Computed values

SnGe (P3m1), +1% biaxial strain in the (0001) plane | HSE03 | computed VBM–CBM gap: 0.0 eV
Al1 Ga2 In3 Sb6 (No. 156), P3m1 ordering, 25% unlike pairs | DFT (r2SCAN) (remark: doubtful: it includes the strain energy of another functional's geometry) | energy relative to the P3m1 ordering with 0% unlike pairs: 1.145 meV per atom